Calculated properties

1. Ti$_{4}$SbN$_{2}$S (space group P-6m2): r²SCAN ω$_{p}$ 3.83 eV, Fermi velocity v$_{F}$ (rms) 3.92 ×10⁵ m/s, ρ·λ 14.3 ×10⁻¹⁶ Ω m², ħω_p,min 3.39 eV, largest principal plasma frequency 4.03 eV, resistivity–mean free path product along the best axis 12.7 ×10⁻¹⁶ Ω m²